First-principles data

| compound | symmetry | case | functional | remark | result |
|---|---|---|---|---|---|
| wurtzite gallium(III) nitride | P6$_{3}$mc, no. 186 | complex formed by a N interstitial and Si incorporated on the Ga sublattice, charge +1, Cs symmetry, local vibrational mode: the 7th highest of 11, mostly of atoms other than the defect's N and Si, in a phonon gap | r²SCAN | - | fraction of the mode's kinetic energy on an N atom 1.78 Å from the defect's Si (larger fraction of 2 such atoms) 0.31; fractional contribution to the mode's kinetic energy from the smaller contributor of 2 nitrogen atoms 1.78 Å from the defect's silicon 0.29; modal KE fraction (N neighbour, 1.76 Å from defect Si) 0.28 |
| hexagonal lanthana | P-3m1, no. 164 | complex formed by an O interstitial and H at an interstitial site, charge +1, at a 6-fold site of O, C1 symmetry, local vibrational mode: the 3rd highest of 4, mainly a stretch of O-O | r²SCAN | - | squared amplitude of the normalized mass-weighted eigenvector on one O atom at a distance of 1.46 Å from the defect O 0.51; fraction of the mode's kinetic energy localized on the defect's O atom 0.49; inclination to the c axis of the motion of the oxygen atom in the defect 59 ° |
| zinc-blende indium(III) phosphide | F-43m, no. 216 | complex formed by a vacant P site and N incorporated on the P sublattice, charge +1, C1 symmetry, local vibrational mode: the 2nd highest of 3 | r²SCAN | the structure may be metastable in r2SCAN | fraction of the mode's kinetic energy localized on the defect's N atom 0.94; angle between ⟨110⟩ and the displacement of the defect N atom 3 ° |